When neutral hydrogen at an interstitial site in Y6RuO12 in R-3 (supercell size: 38 atoms) is calculated with hybrid DFT (HSE06), the N(E) within ~0.4 eV of E_F is 0.114 states/eV per atom, the spin polarisation near the Fermi level is 80.17 %, the total spin magnetic moment of the cell is 5 μB and the max. atomic spin moment m_s is 1.907 μB.
We ran DFT (PBEsol) on the (010) surface of In2S3 in P21/m (13.6 Å film) and found that its ⟨d_NN⟩ is 2.480 Å, its slab thickness between the outermost nuclei is 12.49 Å and its minimum distance between any two atoms is 2.381 Å.
When the (010) surface of Ba3Ga2Ge2 in Immm (7.5 Å film) is calculated with HSEsol (remark: doubtful: it includes the strain energy of another functional's geometry), the E_surf is 0.89 J m⁻².
When MnCoGa in I4mm is calculated with DFT (r2SCAN), the N(E) within ~0.2 eV of E_F is 0.177 states/eV per atom, the mean Fermi speed is 9.342 10⁵ m/s, the spin polarisation near the Fermi level is 91.15 %, the arithmetic mean of the Voigt and Reuss shear moduli is 71.24 GPa, the Hill Young's modulus E_H is 185.5 GPa and the elastic modulus C11 is 210.4 GPa.